We ran r²SCAN on Ag2KPS4 (I-42m) and found that its electron Fröhlich coupling constant is 1.10, its electron polaron binding energy is 25 meV, its electron polaron mass is 0.31 mₑ, its dimensionless Fröhlich hole–phonon coupling constant is 1.63, its polaron binding energy for holes is 37 meV and its polaronic hole mass is 0.78 mₑ.

We ran r²SCAN on K2VO6P (P2_1/c) and found that its electron Fröhlich coupling constant is 29.0 and its ⟨ħω_LO⟩ is 34 meV.

When ScNbNi2Sn2 (R3m) is calculated with r²SCAN, the electron Fröhlich coupling constant is 0.221, the electron polaron binding energy is 7.3 meV, the electron polaron mass is 0.92 mₑ and the ⟨ħω_LO⟩ is 33 meV.

We ran r2SCAN+rVV10 and r2SCAN on ordered YInSe0.5S1.5 (P3m1) and found that its electron Fröhlich coupling constant is 1.55, its electron polaron binding energy is 39 meV, its electron polaron mass is 0.59 mₑ, its dimensionless Fröhlich hole–phonon coupling constant is 1.33, its polaron binding energy for holes is 33 meV and its polaronic hole mass is 0.39 mₑ.